Simulation summary

## amorphous In-Zn oxide (In:Zn = 1:3), O atom (bonded to 1 In and 3 Zn; 2.61 Å from the defect) at interstitial H (charge -1; as H on metal; nearest metals Zn at 1.6 Å, Zn at 1.7 Å, Zn at 2.6 Å, Zn at 2.6 Å and Zn at 2.8 Å)
HSE06 on r²SCAN geometries results
remark: such values missed their lab check; a learned potential made the glass; usually not the lowest form at this charge; includes a lasting rearrangement of the glass; the sign means little, as η is near 1
oxygen-17 quadrupolar coupling C_Q: -2.06 MHz